First-principles data

| Compound | Case | Theory | Remark | Result |
|---|---|---|---|---|
| low-density amorphous structure of InGaZnO₄ at 5.53 grams per cubic centimetre | Ga atom (bonded to 4 O; 2.74 Å from the defect) at interstitial H (charge -1; as a hydroxyl; nearest metals Ga at 2.4 Å, In at 2.6 Å, In at 2.7 Å, Ga at 2.7 Å and Ga at 2.9 Å) | r²SCAN | such values missed their lab check; a learned potential made the glass; metals trap two of the electrons, and in HSE06 such forms are almost never as stable as charge +1; the sign means little, as η is near 1 | quadrupole coupling C_Q of ⁷¹Ga 13.2 MHz; field-gradient asymmetry η 0.95 |
| amorphous oxide of In and Ga in the atomic ratio 1:5 | Ga atom (bonded to 6 O; 3.35 Å from the defect) at interstitial H (charge +1; as a hydroxyl; nearest metals In at 2.4 Å, Ga at 2.5 Å, In at 2.6 Å, Ga at 3.0 Å and Ga at 3.4 Å) | r²SCAN | such values missed their lab check; a learned potential made the glass | quadrupole coupling C_Q of ⁷¹Ga -10.9 MHz; field-gradient asymmetry η 0.55 |
| amorphous In-Ga-Zn oxide (In:Ga:Zn = 1:3:2) | Ga atom (bonded to 5 O; 3.71 Å from the defect) at an O vacancy (charge 0; the missing O was bonded to 2 In, 1 Ga and 1 Zn; nearest metals In at 1.8 Å, In at 1.9 Å, Ga at 2.2 Å, Zn at 2.5 Å and Ga at 3.6 Å) | LAK on r2SCAN geometries | such values missed their lab check; a learned potential made the glass | quadrupole coupling C_Q of ⁷¹Ga 16.4 MHz |
| amorphous In-Ga-Zn-O (In:Ga:Zn = 1:2:1) | Ga atom (bonded to 5 O at 1.83 to 2.25 Å), undefected host, quenched structure no. 3 | HSE06 on r2SCAN geometries | such values missed their lab check; a learned potential made the glass | quadrupole coupling C_Q of ⁷¹Ga -26.5 MHz |
| amorphous In-Ga-Zn oxide (In:Ga:Zn = 1:1:4) | Ga atom (bonded to 4 O at 1.82 to 1.87 Å) (the highest in coupling of 3 such), defect-free, quenched sample 2 | LAK on r2SCAN geometries | such values missed their lab check; a learned potential made the glass | quadrupole coupling C_Q of ⁷¹Ga 16.7 MHz |
| amorphous oxide of In and Ga in the atomic ratio 1:1 | Ga atom (bonded to 5 O; 3.78 Å from the defect) at an O vacancy (charge 0; the missing O was bonded to 1 In and 2 Ga; nearest metals Ga at 1.5 Å, Ga at 1.6 Å, In at 2.3 Å, In at 3.5 Å and Ga at 3.6 Å) | LAK on r2SCAN geometries | such values missed their lab check; a learned potential made the glass; includes a lasting rearrangement of the glass | quadrupole coupling C_Q of ⁷¹Ga 13.3 MHz |
| amorphous oxide of In and Ga in the atomic ratio 1:2 | Ga atom (with a share of the trapped electrons; neighbours O at 1.90, 1.92 and 1.94 Å; nearest metal Ga at 2.42 Å; 1.83 Å from the defect) at an O vacancy (charge 0; the missing O was bonded to 4 Ga; nearest metals Ga at 1.8 Å, Ga at 2.1 Å, Ga at 2.3 Å, Ga at 2.3 Å and Ga at 3.2 Å) | r²SCAN | such values missed their lab check; a learned potential made the glass | quadrupole coupling C_Q of ⁷¹Ga -26.8 MHz; field-gradient asymmetry η 0.25 |
| amorphous In-Ga-Zn-O (In:Ga:Zn = 2:1:1) | Ga atom (bonded to 5 O at 1.89 to 2.00 Å), undefected host, quenched structure no. 3 | r2SCAN with semicore states | such values missed their lab check; a learned potential made the glass; the sign means little, as η is near 1 | quadrupole coupling C_Q of ⁷¹Ga -13.6 MHz |
| amorphous In-Ga-Zn-O (In:Ga:Zn = 1:4:1) | Ga atom (bonded to 6 O; 3.44 Å from the defect) at interstitial H (charge +1; as a hydroxyl; nearest metals In at 2.4 Å, Ga at 2.5 Å, Ga at 2.6 Å, Ga at 2.8 Å and Ga at 3.0 Å) | r²SCAN | such values missed their lab check; a learned potential made the glass; the sign means little, as η is near 1 | quadrupole coupling C_Q of ⁷¹Ga 12.0 MHz; field-gradient asymmetry η 0.95 |
| amorphous In-Ga-Zn-O (In:Ga:Zn = 4:2:3) | Ga atom (bonded to 4 O; to 5 O without the defect; 2.92 Å from the defect) at an O vacancy (charge +2; the missing O was bonded to 3 In and 1 Ga; nearest metals In at 2.0 Å, In at 2.4 Å, In at 2.7 Å, Ga at 2.9 Å and In at 3.2 Å) | LAK on r2SCAN geometries | such values missed their lab check; a learned potential made the glass; the sign means little, as η is near 1 | quadrupole coupling C_Q of ⁷¹Ga -14.3 MHz |
| amorphous oxide of Ga and Zn in the atomic ratio 1:1 | Ga atom (bonded to 4 O; 3.85 Å from the defect) at an O vacancy (charge 0; the missing O was bonded to 3 Ga; nearest metals Ga at 1.5 Å, Ga at 1.7 Å, Ga at 2.7 Å, Zn at 3.1 Å and Zn at 3.2 Å) | r²SCAN | such values missed their lab check; a learned potential made the glass; the sign means little, as η is near 1 | quadrupole coupling C_Q of ⁷¹Ga 15.0 MHz; field-gradient asymmetry η 0.92 |
| amorphous oxide of Ga and Zn in the atomic ratio 5:1 | Ga atom (bonded to 6 O; to 5 O without the defect; 3.56 Å from the defect) at interstitial H (charge -1; as H on metal; nearest metals Ga at 1.5 Å, Ga at 2.0 Å, Ga at 3.2 Å, Zn at 3.3 Å and Ga at 3.6 Å) | HSE06 on r2SCAN geometries | such values missed their lab check; a learned potential made the glass; usually not the lowest form at this charge; includes a lasting rearrangement of the glass | quadrupole coupling C_Q of ⁷¹Ga 19.1 MHz |
| amorphous oxide of In and Ga in the atomic ratio 3:1 | Ga atom (neighbours O at 1.82, 1.82 and 1.84 Å; H at 1.61 Å; nearest metal Ga at 2.85 Å; 1.61 Å from the defect) at an O vacancy holding one H (charge +1; as H on metal; the missing O was bonded to 1 In and 2 Ga; nearest metals Ga at 1.8 Å, Ga at 2.2 Å, In at 2.3 Å, In at 3.2 Å and Ga at 3.2 Å) | HSE06 on r2SCAN geometries | such values missed their lab check; a learned potential made the glass | quadrupole coupling C_Q of ⁷¹Ga 12.3 MHz; field-gradient asymmetry η 0.49 |
| amorphous Ga2O3 | Ga atom (bonded to 4 O at 1.85 to 1.87 Å), defect-free, quenched sample 2 | LAK on r2SCAN geometries | such values missed their lab check; a learned potential made the glass | quadrupole coupling C_Q of ⁷¹Ga 10.0 MHz |
| amorphous In-Ga-Zn oxide (In:Ga:Zn = 2:2:1) | Ga atom (bonded to 5 O; 2.95 Å from the defect) at interstitial H (charge +1; as a hydroxyl; nearest metals Ga at 2.4 Å, In at 2.5 Å, Ga at 2.5 Å, Zn at 2.6 Å and Ga at 2.9 Å) | r²SCAN | such values missed their lab check; a learned potential made the glass | quadrupole coupling C_Q of ⁷¹Ga 16.7 MHz; field-gradient asymmetry η 0.82 |
| amorphous Ga-Zn oxide (Ga:Zn = 1:5) | Ga atom (bonded to 4 O at 1.79 to 1.95 Å), defect-free, quenched sample 2 | LAK on r2SCAN geometries | such values missed their lab check; a learned potential made the glass | quadrupole coupling C_Q of ⁷¹Ga 29.7 MHz |